Relaxed structures from a DFT study of these cases:
- an O vacancy with added 2 F near the interface of HfO2 on Ge(001)
- an O vacancy near the interface of HfO2 on Ge(001)

They can include metastable forms and reference structures, such as a clean host or a free molecule. Learned potentials proposed many of the starting structures, and made any amorphous part.

A periodic cell (F2Ge88H4Hf37O85), relaxed in r2SCAN:
216
Lattice="11.3521 0 0 0 11.3521 0 -0.0988 -0.4446 27.7928" pbc="T T T"
Ge 0.313 2.433 0.477
Ge 5.827 7.938 0.522
Ge 11.064 8.754 0.456
Ge 2.627 0.05 0.618
Ge 3.264 4.975 0.641
Ge 8.115 5.505 0.55
Ge 5.083 3.213 0.652
Ge 8.755 11.28 0.701
Ge 9.791 7.004 1.684
Ge 7.05 9.77 1.723
Ge 4.176 1.364 1.943
Ge 1.427 4.07 1.943
Ge 4.16 6.868 1.941
Ge 6.896 4.067 2.049
Ge 1.278 9.878 1.971
Ge 10.06 1.383 2.08
Ge 11.257 5.582 3.159
Ge 8.451 8.393 3.249
Ge 5.632 11.203 3.203
Ge 2.742 8.388 3.27
Ge 2.744 2.656 3.449
Ge 8.461 2.724 3.366
Ge 5.597 5.575 3.463
Ge 11.329 11.233 3.514
Ge 7.04 1.232 4.7
Ge 9.882 4.206 4.716
Ge 1.321 6.948 4.666
Ge 4.205 9.817 4.681
Ge 4.173 4.111 4.805
Ge 7.051 7.027 4.765
Ge 9.831 9.773 4.764
Ge 1.384 1.291 4.902
Ge 5.638 2.676 6.138
Ge 2.737 5.559 6.134
Ge 11.283 8.353 6.128
Ge 11.279 2.763 6.183
Ge 8.471 5.606 6.164
Ge 5.613 8.429 6.155
Ge 2.831 11.202 6.207
Ge 8.429 11.209 6.16
Ge 7.047 4.134 7.534
Ge 4.164 6.984 7.533
Ge 1.354 9.769 7.546
Ge 4.246 1.293 7.608
Ge 9.85 1.302 7.554
Ge 1.362 4.168 7.6
Ge 9.89 6.986 7.616
Ge 7.033 9.825 7.606
Ge 5.594 5.554 8.925
Ge 11.283 11.207 8.938
Ge 5.637 -0.122 9.035
Ge 2.812 2.743 8.987
Ge 8.471 2.747 8.969
Ge 11.302 5.561 9.026
Ge 2.745 8.364 8.977
Ge 8.489 8.44 9.021
Ge 1.355 1.283 10.313
Ge 7.023 6.974 10.317
Ge 7.082 1.331 10.389
Ge 9.912 4.115 10.424
Ge 4.208 4.185 10.434
Ge 4.162 9.78 10.369
Ge 1.331 6.998 10.456
Ge 9.926 9.847 10.488
Ge 2.738 -0.12 11.733
Ge 8.471 5.609 11.724
Ge 5.575 8.341 11.738
Ge 0.008 2.647 11.81
Ge 5.666 2.737 11.79
Ge 8.53 -0.001 11.853
Ge 2.716 5.563 11.864
Ge -0.029 8.406 11.962
Ge 7.006 9.862 13.016
Ge 4.149 1.315 13.083
Ge 7.207 4.087 13.148
Ge 1.294 4.132 13.277
Ge 4.16 6.961 13.251
Ge 9.82 6.951 13.301
Ge 1.445 9.892 13.341
Ge 9.957 1.368 13.395
F 9.86 9.795 14.348
Ge 5.533 -0.16 14.38
Ge 5.859 5.652 14.351
Ge 10.786 5.09 14.513
Ge 8.198 8.384 14.486
Ge 2.868 2.741 14.563
Ge 9.072 3.315 14.586
Ge 3.198 8.765 14.619
O 6.745 7.228 14.715
Ge 11.134 11.04 14.812
O 4.424 10.024 15.22
H 6.329 0.567 15.475
O 4.097 3.321 15.586
F 1.885 1.595 15.661
H 11.246 5.345 15.936
O 5.923 5.276 16.088
O 3.111 5.705 16.218
O 2.679 8.479 16.238
O 8.021 8.817 16.211
O 8.696 3.054 16.29
O 10.962 10.902 16.53
O 8.53 5.973 16.687
Hf 6.683 7.18 16.866
O 0.179 7.851 16.936
O 5.002 8.022 17.295
O 4.388 0.707 17.404
Hf 4.184 4.463 17.354
Hf 1.975 6.851 17.386
O 2.221 10.664 17.436
O 8.249 0.556 17.531
O 5.879 3.057 17.505
Hf 7.58 4.235 17.515
Hf 4.189 9.833 17.494
O 2.453 3.263 17.837
O 6.201 10.378 17.801
O 0.384 5.618 17.918
Hf 2.508 1.221 17.978
Hf 6.306 1.154 18.017
Hf 0.497 9.623 17.98
Hf 9.957 6.803 18.108
Hf 8.261 9.91 18.104
O 5.979 5.626 18.415
O 7.709 7.776 18.549
O 9.957 8.825 18.492
Hf 9.774 1.581 18.623
O 0.525 1.323 18.681
O 2.982 5.597 18.77
O 10.518 3.559 18.924
O 1.996 8.283 18.86
O 8.056 2.727 19.004
O 8.478 5.283 19.006
Hf 1.078 4.125 19.114
O 9.782 -0.281 19.363
O 4.068 9.896 19.55
O 5.781 0.909 19.911
O 2.909 1.081 19.934
O 0.923 10.301 19.883
O 4.313 3.685 19.951
Hf 6.911 6.508 19.951
O 7.575 10.135 20.036
O 10.333 6.598 20.058
Hf 9.16 4.019 20.482
O 5.978 8.168 20.58
Hf 2.457 9.119 20.712
Hf 5.684 10.253 20.739
Hf 0.859 0.851 20.777
O 10.061 1.849 20.78
O 1.259 2.868 20.791
O 1.368 5.365 20.802
Hf 3.469 5.407 20.765
Hf 4.481 2.06 21.005
Hf 9.206 10.345 21.189
O 3.371 7.337 21.287
O 7.96 5.501 21.357
O 5.43 5.771 21.471
O 10.53 4.497 21.878
Hf 10.899 6.718 21.926
O 0.853 8.349 22.024
O 9.381 8.511 21.956
O 8.1 3.107 22.082
O 4.119 9.555 22.082
O 1.952 10.885 22.076
O 10.82 -0.191 22.204
O 5.367 0.343 22.347
O 8.214 0.232 22.434
Hf 5.112 7.73 22.402
O 3.2 1.787 22.547
Hf 1.051 3.986 22.509
O 3.086 4.443 22.53
O 5.372 3.154 22.637
Hf 6.791 4.566 22.737
Hf 9.547 1.848 22.805
O 6.716 9.286 22.765
O 0.266 2.102 23.24
Hf 3.558 -0.092 23.381
O 0.823 5.859 23.442
O 6.726 6.747 23.404
Hf 0.59 9.838 23.377
O 9.539 6.461 23.48
Hf 8.317 8.161 23.747
Hf 6.687 -0.225 23.919
Hf 3.801 3.259 24.015
O 4.545 7.494 24.342
O 2.399 9.77 24.289
O 9.467 3.369 24.444
O 10.324 9.037 24.416
O 1.765 3.693 24.587
O 9.387 0.906 24.66
O 7.278 4.637 24.695
O 4.932 10.462 24.719
O 6.819 1.568 24.919
O 0.316 -0.163 25.047
O 2.973 1.395 24.951
O 4.73 4.756 24.962
O 7.975 9.881 24.96
Hf 0.997 1.758 25.138
Hf 9.262 5.363 25.121
Hf 5.996 6.292 25.325
Hf 1.417 5.716 25.4
O 8.069 7.013 25.546
Hf 3.598 8.825 25.614
Hf 9.78 10.553 25.622
Hf 8.396 2.299 25.792
O 2.154 7.484 25.831
O 10.965 5.675 26.102
O 11.012 2.352 26.63
O 5.192 7.816 26.68
O 2.469 4.803 26.888
H 0.281 7.947 26.933
O 8.556 0.514 27.038
H 5.469 2.365 27.041
O 8.566 4.094 26.963
O 3.311 9.954 27.25
O 1.46 0.837 27.601
O 6.63 6.023 27.631
O 9.871 9.704 27.613

A periodic cell (F2Ge88H4Hf37O85), relaxed in r2SCAN:
216
Lattice="11.3521 0 0 0 11.3521 0 -0.0988 -0.4446 27.7928" pbc="T T T"
Ge 11.041 8.823 0.378
Ge 0.386 2.447 0.502
Ge 8.178 5.513 0.497
Ge 5.867 7.94 0.511
Ge 2.676 0.026 0.598
Ge 5.125 3.214 0.645
Ge 8.703 0.009 0.657
Ge 3.312 4.979 0.708
Ge 9.846 7.019 1.629
Ge 7.079 9.781 1.716
Ge 4.217 1.356 1.928
Ge 1.282 9.884 1.927
Ge 10.083 1.391 2.043
Ge 1.49 4.053 1.997
Ge 6.954 4.081 2.011
Ge 4.221 6.876 1.959
Ge 11.298 5.594 3.14
Ge 2.761 8.397 3.236
Ge 8.5 8.389 3.22
Ge 5.664 11.197 3.198
Ge 8.504 2.738 3.34
Ge 2.81 2.636 3.471
Ge 5.66 5.564 3.454
Ge -0.004 11.236 3.479
Ge 1.365 6.955 4.648
Ge 7.089 1.236 4.672
Ge 9.923 4.213 4.694
Ge 7.107 7.014 4.746
Ge 4.225 9.811 4.662
Ge 9.877 9.769 4.746
Ge 4.237 4.109 4.811
Ge 1.415 1.274 4.881
Ge 5.701 2.664 6.134
Ge 2.781 5.565 6.118
Ge -0.018 8.353 6.12
Ge 5.642 8.405 6.114
Ge 8.477 11.215 6.133
Ge 11.325 2.765 6.152
Ge 8.522 5.599 6.159
Ge 2.857 11.191 6.195
Ge 9.912 1.299 7.53
Ge 7.113 4.109 7.536
Ge 4.206 6.981 7.534
Ge 7.068 9.802 7.537
Ge 4.28 1.284 7.582
Ge 1.4 4.17 7.572
Ge 9.941 6.983 7.601
Ge 1.403 9.766 7.557
Ge 5.637 5.522 8.902
Ge -0.03 11.204 8.94
Ge 8.553 2.721 8.977
Ge 2.856 2.75 8.954
Ge -0.003 5.559 9.015
Ge 2.799 8.371 9.007
Ge 8.526 8.455 8.973
Ge 5.67 11.173 8.976
Ge 7.07 6.976 10.245
Ge 7.134 1.223 10.31
Ge 1.409 1.298 10.284
Ge 9.972 4.127 10.44
Ge 4.255 4.16 10.418
Ge 4.221 9.815 10.421
Ge 1.359 7.005 10.454
Ge 9.94 9.837 10.478
Ge 5.744 2.615 11.68
Ge 8.485 5.646 11.69
Ge 2.79 -0.051 11.766
Ge 0.096 2.656 11.813
Ge 2.809 5.621 11.839
Ge 5.657 8.269 11.76
Ge 8.57 -0.033 11.913
Ge -0.02 8.425 11.961
Ge 7.189 4.072 12.991
Ge 6.931 9.866 13.048
Ge 4.235 1.348 13.154
Ge 1.453 4.135 13.239
Ge 4.319 6.931 13.321
Ge 9.782 6.999 13.295
Ge 1.451 9.943 13.282
Ge 10.012 1.391 13.378
F 9.922 9.84 14.068
Ge 5.337 4.891 14.279
Ge 9.059 3.367 14.441
Ge 10.868 5.086 14.399
Ge 3.433 3.265 14.531
Ge 5.408 11.022 14.528
Ge 3.034 8.66 14.582
Ge 11.12 11.037 14.761
O 6.596 7.624 15.096
Ge 8.366 7.659 15.299
O 4.213 9.936 15.362
H 6.208 0.404 15.602
F 1.432 1.409 15.704
O 1.922 7.922 15.697
H -0.045 5.306 15.835
O 6.177 5.076 15.86
O 8.546 3.158 16.123
O 8.642 9.117 16.206
O 3.42 2.969 16.257
O 8.873 6.331 16.391
O 10.91 10.95 16.466
O 3.643 5.763 16.639
Hf 5.493 6.942 16.718
O 4.014 8.148 17.298
Hf 7.395 4.206 17.352
O 2.22 10.69 17.414
O 4.306 0.84 17.54
Hf 2.353 1.434 17.495
Hf 2.111 7.063 17.534
O 8.202 0.517 17.623
O 5.751 3.065 17.607
O 11.246 8.176 17.556
O 6.12 10.506 17.732
O 0.528 5.698 17.791
Hf 4.127 10.089 17.781
Hf 3.987 4.232 17.91
O 6.69 8.016 17.865
Hf 8.035 9.73 17.985
Hf 10.05 6.676 18.078
Hf 0.441 10.002 18.143
Hf 6.336 1.199 18.152
O 2.146 3.301 18.293
O 5.833 5.636 18.349
O 0.524 1.018 18.607
Hf 9.805 1.408 18.595
O 8.452 5.31 18.637
O 8.004 2.729 18.897
O 10.496 3.379 18.914
O 9.868 10.521 18.937
O 2 8.439 18.987
O 2.819 5.647 19.051
O 8.822 7.957 19.066
Hf 0.82 4.407 19.385
Hf 7.122 6.862 19.525
O 4.14 9.954 19.764
O 2.928 1.098 19.91
O 5.811 0.913 20.017
O 4.289 3.718 20.012
O 7.599 10.198 20.032
O 10.421 5.91 20.084
O 0.777 10.281 20.138
Hf 9.016 4.068 20.323
O 9.958 1.264 20.599
O 6.026 8.111 20.593
Hf 1.166 0.886 20.755
O 1.245 2.928 20.845
Hf 2.476 9.127 20.87
Hf 5.826 10.267 20.942
Hf 4.44 2.018 21.05
Hf 3.4 5.39 21.015
O 7.716 5.496 21.02
Hf 9.369 10.409 21.024
O 1.245 5.464 21.169
O 3.337 7.343 21.365
O 10.388 3.84 21.846
O 5.223 5.702 21.776
O 8.008 3.063 21.905
Hf 10.982 6.692 21.943
O 9.462 8.564 21.896
O 0.859 8.292 22.166
O 4.127 9.511 22.22
O 1.963 10.846 22.166
O 8.143 0.18 22.297
O 10.72 -0.217 22.449
O 5.347 0.368 22.416
Hf 5.154 7.684 22.428
O 3.143 1.748 22.573
O 5.323 3.166 22.644
Hf 6.772 4.573 22.61
Hf 9.572 1.847 22.695
Hf 0.953 3.837 22.68
O 2.972 4.386 22.71
O 6.707 9.289 22.733
O 9.446 6.386 23.262
O 0.273 1.995 23.386
O 6.791 6.716 23.385
Hf 3.58 -0.119 23.483
Hf 0.517 9.857 23.492
O 0.467 5.642 23.594
Hf 8.347 8.171 23.649
Hf 6.779 -0.146 23.914
Hf 3.859 3.214 24.112
O 9.467 3.323 24.379
O 4.606 7.438 24.363
O 2.344 9.864 24.444
O 8.972 0.901 24.539
O 10.257 9.012 24.476
O 7.316 4.513 24.622
O 1.773 3.638 24.738
O 4.976 10.401 24.738
O 6.483 1.664 24.862
O 7.885 9.803 24.946
O 3.064 1.378 25.022
Hf 9.355 5.346 25.004
O 0.15 -0.124 25.141
O 4.765 4.698 25.096
Hf 1.071 1.704 25.276
Hf 6.053 6.251 25.321
Hf 1.375 5.662 25.505
O 8.143 6.931 25.466
Hf 8.103 2.476 25.597
Hf 3.643 8.802 25.596
Hf 9.616 10.622 25.595
O 2.162 7.438 25.689
O 10.909 5.709 26.194
O 11.138 2.452 26.677
O 5.221 7.779 26.67
H 0.251 8.054 26.842
O 8.55 4.105 26.885
O 8.439 0.573 26.982
H 5.484 2.366 27.026
O 2.416 4.902 27.023
O 3.361 9.863 27.287
O 1.526 0.84 27.568
O 6.691 6.043 27.61
O 9.806 9.76 27.57

A periodic cell (F2Ge88H4Hf37O85), relaxed in r2SCAN:
216
Lattice="11.3521 0 0 0 11.3521 0 -0.0988 -0.4446 27.7928" pbc="T T T"
Ge 11.04 8.835 0.394
Ge 0.373 2.465 0.5
Ge 8.174 5.52 0.496
Ge 5.862 7.95 0.512
Ge 2.667 0.041 0.591
Ge 8.703 0.029 0.655
Ge 5.125 3.24 0.657
Ge 3.308 4.996 0.716
Ge 9.836 7.035 1.636
Ge 7.065 9.81 1.713
Ge 4.213 1.374 1.919
Ge 1.276 9.91 1.937
Ge 10.075 1.417 2.048
Ge 1.48 4.074 1.998
Ge 6.951 4.106 2.025
Ge 4.212 6.899 1.966
Ge 11.296 5.62 3.151
Ge 2.759 8.428 3.249
Ge 8.49 8.42 3.216
Ge 5.657 11.233 3.211
Ge 8.501 2.768 3.355
Ge 2.809 2.655 3.467
Ge 5.656 5.595 3.464
Ge -0.009 11.265 3.488
Ge 7.081 1.279 4.696
Ge 9.919 4.246 4.708
Ge 1.36 6.986 4.662
Ge 7.099 7.059 4.749
Ge 9.862 9.8 4.748
Ge 4.214 9.852 4.679
Ge 4.232 4.132 4.812
Ge 1.416 1.304 4.885
Ge 2.788 5.594 6.123
Ge 11.317 8.39 6.125
Ge 5.641 8.452 6.124
Ge 8.472 11.249 6.147
Ge 5.696 2.718 6.167
Ge -0.017 2.8 6.156
Ge 8.519 5.651 6.162
Ge 2.841 11.227 6.222
Ge 9.924 1.335 7.53
Ge 4.206 7.025 7.534
Ge 4.283 1.314 7.604
Ge 1.407 4.206 7.582
Ge 7.107 4.201 7.561
Ge 9.935 7.023 7.623
Ge 1.365 9.796 7.578
Ge 7.059 9.848 7.562
Ge 8.576 2.793 8.935
Ge 5.66 -0.143 9.01
Ge 11.292 -0.118 8.988
Ge 2.862 2.792 8.965
Ge 0.009 5.603 9.026
Ge 5.655 5.643 8.961
Ge 2.771 8.388 8.989
Ge 8.522 8.502 8.998
Ge 1.422 1.324 10.294
Ge 7.18 1.31 10.254
Ge 4.254 4.243 10.411
Ge 9.978 4.173 10.435
Ge 7.071 7.117 10.372
Ge 4.175 9.793 10.405
Ge 1.36 7.04 10.489
Ge 9.88 9.873 10.555
Ge 5.781 2.714 11.589
Ge 8.517 5.695 11.71
Ge 2.821 -0.026 11.76
Ge 0.108 2.685 11.796
Ge 8.487 0.067 11.943
Ge 2.815 5.641 11.883
Ge 5.626 8.456 11.893
Ge -0.01 8.474 11.997
Ge 4.58 1.134 13.018
Ge 7.244 4.093 12.987
Ge 6.464 10.49 13.075
Ge 10.022 1.413 13.349
Ge 1.567 4.02 13.26
Ge 9.897 6.936 13.319
Ge 1.481 9.984 13.314
Ge 4.345 6.942 13.367
F 9.866 9.869 14.073
Ge 5.368 4.837 14.273
Ge 10.986 5.013 14.408
Ge 3.611 3.026 14.494
Ge 9.113 3.364 14.45
Ge 3.055 8.676 14.621
Ge 11.079 11.049 14.751
O 6.67 7.572 15.145
Ge 8.448 7.54 15.275
Ge 5.823 10.663 15.424
O 4.121 10.005 15.467
H 5.808 0.876 15.579
O 1.916 7.923 15.721
F 1.339 1.485 15.76
O 6.182 4.977 15.887
H 0.011 5.276 15.851
O 8.602 3.095 16.138
O 3.5 2.851 16.256
O 8.773 8.955 16.257
O 8.883 6.213 16.419
O 10.827 10.965 16.467
O 3.647 5.7 16.622
Hf 5.559 6.858 16.712
O 4.082 8.061 17.206
O 6.086 10.348 17.236
O 2.126 10.701 17.305
Hf 7.442 4.143 17.353
Hf 2.346 1.419 17.487
Hf 2.146 7.021 17.511
O 8.125 0.422 17.629
O 4.275 0.685 17.643
O 5.773 2.993 17.633
O -0.037 8.114 17.676
O 0.551 5.663 17.8
Hf 3.894 9.943 17.824
Hf 4.011 4.194 17.892
O 6.704 7.968 17.908
Hf 8.068 9.62 17.954
Hf 6.268 1.131 18.112
Hf 10.059 6.611 18.098
Hf 0.398 9.998 18.105
O 2.163 3.282 18.272
O 5.85 5.576 18.369
O 0.506 0.996 18.61
Hf 9.764 1.373 18.554
O 8.457 5.256 18.666
O 2.25 8.583 18.833
O 8.025 2.674 18.882
O 10.499 3.343 18.904
O 9.851 10.484 18.93
O 2.846 5.631 19.04
O 8.84 7.905 19.09
Hf 0.824 4.358 19.375
Hf 7.126 6.806 19.559
O 4.251 9.943 19.779
O 2.907 1.046 19.926
O 7.536 10.175 19.925
O 5.812 0.879 20.001
O 4.277 3.675 20.008
O 10.429 5.856 20.091
O 0.822 10.217 20.084
Hf 9.023 4.008 20.331
O 9.907 1.245 20.564
O 6.068 8.078 20.633
Hf 1.114 0.837 20.726
O 1.238 2.877 20.836
Hf 2.527 9.127 20.858
Hf 4.424 1.974 21.045
Hf 3.412 5.357 21.001
O 7.739 5.446 21.045
Hf 5.868 10.254 21.003
Hf 9.306 10.384 21.011
O 1.256 5.421 21.151
O 3.339 7.326 21.326
O 5.232 5.677 21.76
O 8.002 3.015 21.914
O 10.39 3.786 21.855
Hf 11.003 6.649 21.944
O 9.424 8.565 21.893
O 0.859 8.27 22.125
O 1.963 10.819 22.142
O 4.124 9.487 22.227
O 8.086 0.11 22.262
O 10.728 -0.229 22.367
O 5.335 0.359 22.438
Hf 5.148 7.652 22.433
O 3.138 1.732 22.585
O 5.32 3.135 22.636
Hf 6.768 4.538 22.621
Hf 9.572 1.828 22.689
Hf 0.971 3.79 22.673
O 2.982 4.361 22.703
O 6.692 9.261 22.768
O 9.466 6.372 23.27
O 0.262 1.969 23.395
O 6.786 6.688 23.387
Hf 3.563 -0.132 23.493
Hf 0.509 9.839 23.457
O 0.494 5.607 23.571
Hf 8.342 8.146 23.66
Hf 6.762 -0.167 23.952
Hf 3.864 3.186 24.112
O 9.457 3.29 24.38
O 4.596 7.417 24.363
O 2.326 9.832 24.422
O 8.94 0.859 24.501
O 10.251 9.006 24.45
O 7.311 4.492 24.623
O 1.781 3.606 24.731
O 4.965 10.389 24.746
O 6.474 1.648 24.883
O 3.063 1.347 25.029
Hf 9.345 5.319 25.01
O 7.879 9.778 24.966
O 0.139 -0.139 25.106
O 4.764 4.683 25.081
Hf 1.069 1.682 25.29
Hf 6.045 6.235 25.328
Hf 1.38 5.634 25.5
O 8.143 6.912 25.463
Hf 8.107 2.447 25.612
Hf 3.623 8.78 25.601
Hf 9.616 10.604 25.592
O 2.152 7.416 25.684
O 10.911 5.683 26.174
O 11.119 2.445 26.664
O 5.207 7.775 26.666
O 8.541 4.1 26.882
H 0.24 8.054 26.855
O 8.453 0.588 26.963
H 5.487 2.413 27.032
O 2.426 4.882 27.01
O 3.322 9.867 27.264
O 1.51 0.851 27.552
O 6.684 6.049 27.601
O 9.806 9.775 27.568

A periodic cell (F2Ge88H4Hf37O85, charge -1, net moment 1 μB), relaxed in r2SCAN:
216
Lattice="11.3521 0 0 0 11.3521 0 -0.0988 -0.4446 27.7928" pbc="T T T"
Ge 11.047 8.832 0.384
Ge 0.389 2.46 0.5
Ge 8.184 5.521 0.496
Ge 5.874 7.95 0.509
Ge 2.682 0.038 0.596
Ge 5.128 3.227 0.648
Ge 8.712 0.021 0.655
Ge 3.316 4.993 0.71
Ge 9.847 7.031 1.632
Ge 7.081 9.797 1.713
Ge 4.22 1.369 1.93
Ge 1.288 9.898 1.929
Ge 10.088 1.404 2.044
Ge 1.491 4.067 1.996
Ge 6.958 4.094 2.014
Ge 4.227 6.889 1.96
Ge 11.301 5.607 3.145
Ge 2.768 8.412 3.24
Ge 8.5 8.405 3.219
Ge 5.668 11.212 3.202
Ge 8.507 2.751 3.344
Ge 2.811 2.65 3.472
Ge 5.664 5.578 3.458
Ge 0.001 11.25 3.482
Ge 7.09 1.251 4.679
Ge 9.925 4.227 4.699
Ge 1.367 6.97 4.651
Ge 7.107 7.035 4.747
Ge 4.229 9.827 4.669
Ge 9.876 9.784 4.747
Ge 4.238 4.123 4.814
Ge 1.417 1.29 4.886
Ge 5.701 2.681 6.142
Ge 2.785 5.581 6.124
Ge -0.019 8.369 6.12
Ge 5.645 8.421 6.124
Ge 8.477 11.228 6.141
Ge 11.325 2.778 6.16
Ge 8.522 5.618 6.158
Ge 2.858 11.209 6.201
Ge 9.908 1.316 7.541
Ge 7.112 4.138 7.538
Ge 4.204 7 7.544
Ge 4.287 1.294 7.593
Ge 1.404 4.185 7.577
Ge 9.942 6.997 7.606
Ge 1.396 9.783 7.556
Ge 7.071 9.818 7.552
Ge 11.315 -0.139 8.948
Ge 5.638 5.546 8.915
Ge 8.546 2.749 8.977
Ge 2.857 2.763 8.957
Ge 0.001 5.576 9.021
Ge 2.795 8.401 9.005
Ge 8.531 8.464 8.984
Ge 5.674 11.19 8.991
Ge 7.152 1.246 10.313
Ge 1.409 1.307 10.284
Ge 7.058 7.008 10.269
Ge 9.974 4.143 10.446
Ge 4.255 4.173 10.426
Ge 4.227 9.811 10.428
Ge 1.36 7.029 10.457
Ge 9.928 9.86 10.497
Ge 5.741 2.623 11.679
Ge 8.484 5.663 11.693
Ge 2.806 -0.03 11.757
Ge 0.1 2.663 11.813
Ge 2.807 5.641 11.839
Ge 5.682 8.347 11.777
Ge 8.518 -0.039 11.911
Ge -0.022 8.443 11.973
Ge 7.192 4.08 12.989
Ge 4.256 1.34 13.173
Ge 1.468 4.135 13.24
Ge 7.091 9.742 13.19
Ge 10.003 1.372 13.345
Ge 4.341 6.952 13.294
Ge 9.802 6.982 13.313
Ge 1.474 9.962 13.279
F 9.979 9.816 14.109
Ge 5.334 4.902 14.269
Ge 9.069 3.349 14.422
Ge 10.88 5.064 14.39
Ge 3.445 3.257 14.51
Ge 5.46 11.006 14.482
Ge 3.06 8.672 14.573
Ge 11.142 11.056 14.759
O 6.598 7.587 15.126
Ge 8.372 7.638 15.284
O 4.239 9.94 15.364
H 6.184 0.44 15.587
F 1.443 1.415 15.699
O 1.945 7.945 15.701
H -0.054 5.28 15.831
O 6.153 5.058 15.872
O 8.557 3.152 16.113
O 8.663 9.074 16.229
O 3.43 2.976 16.25
O 8.854 6.301 16.401
O 10.928 10.973 16.471
O 3.641 5.766 16.641
Hf 5.494 6.937 16.728
Hf 7.415 4.217 17.328
O 4.019 8.144 17.323
O 2.234 10.693 17.417
O 4.319 0.852 17.545
Hf 2.37 1.438 17.482
Hf 2.117 7.064 17.522
O 11.245 8.176 17.541
O 8.223 0.511 17.618
O 5.774 3.07 17.612
Hf 4.15 10.097 17.742
O 6.14 10.509 17.734
O 0.533 5.699 17.788
Hf 4.003 4.23 17.897
O 6.691 8.019 17.879
Hf 8.049 9.722 17.981
Hf 6.358 1.203 18.136
Hf 10.052 6.674 18.064
Hf 0.451 9.999 18.131
O 2.161 3.297 18.294
O 5.839 5.636 18.358
O 0.544 1.023 18.61
Hf 9.82 1.408 18.583
O 8.459 5.303 18.644
O 8.027 2.722 18.892
O 10.513 3.38 18.911
O 9.882 10.518 18.936
O 2.824 5.64 19.05
O 1.985 8.422 18.991
O 8.833 7.951 19.07
Hf 0.836 4.412 19.378
Hf 7.13 6.859 19.523
O 4.146 9.949 19.738
O 2.948 1.1 19.921
O 5.827 0.915 20.006
O 4.303 3.721 20.011
O 7.613 10.197 20.035
O 10.432 5.909 20.08
O 0.79 10.283 20.13
Hf 9.027 4.065 20.315
O 9.973 1.264 20.593
O 6.037 8.114 20.593
Hf 1.176 0.89 20.74
O 1.258 2.931 20.846
Hf 2.488 9.13 20.85
Hf 5.826 10.267 20.919
Hf 4.458 2.02 21.042
Hf 3.412 5.393 21.008
O 7.732 5.496 21.024
Hf 9.381 10.415 21.018
O 1.256 5.466 21.167
O 3.348 7.347 21.36
O 10.399 3.837 21.846
O 5.236 5.705 21.774
O 8.018 3.063 21.902
Hf 10.992 6.695 21.934
O 9.475 8.57 21.893
O 0.869 8.294 22.159
O 4.141 9.518 22.205
O 1.975 10.851 22.158
O 8.162 0.189 22.298
O 10.735 -0.212 22.445
O 5.362 0.369 22.404
Hf 5.164 7.69 22.422
O 3.165 1.755 22.575
O 5.337 3.17 22.645
Hf 6.785 4.577 22.609
Hf 9.586 1.852 22.69
Hf 0.964 3.84 22.676
O 2.983 4.392 22.708
O 6.72 9.295 22.728
O 9.458 6.391 23.26
O 0.284 2.001 23.39
O 6.802 6.725 23.381
Hf 3.592 -0.114 23.47
Hf 0.532 9.86 23.482
O 0.479 5.646 23.588
Hf 8.357 8.177 23.643
Hf 6.792 -0.145 23.901
Hf 3.869 3.219 24.107
O 9.475 3.331 24.377
O 4.616 7.446 24.359
O 2.359 9.866 24.432
O 9.004 0.906 24.539
O 10.271 9.016 24.471
O 7.325 4.527 24.619
O 1.785 3.644 24.739
O 4.988 10.407 24.73
O 6.51 1.663 24.859
O 7.9 9.812 24.94
O 3.075 1.381 25.019
Hf 9.361 5.353 25.002
O 0.171 -0.125 25.14
O 4.774 4.706 25.092
Hf 1.083 1.706 25.276
Hf 6.063 6.258 25.317
Hf 1.384 5.668 25.5
O 8.153 6.941 25.463
Hf 8.128 2.469 25.603
Hf 3.653 8.81 25.591
Hf 9.634 10.624 25.591
O 2.172 7.445 25.682
O 10.918 5.713 26.188
O 11.139 2.454 26.67
O 5.228 7.789 26.666
H 0.254 8.059 26.847
O 8.557 4.11 26.885
O 8.454 0.585 26.976
H 5.486 2.382 27.028
O 2.424 4.914 27.021
O 3.362 9.877 27.277
O 1.534 0.855 27.565
O 6.697 6.052 27.604
O 9.815 9.771 27.569
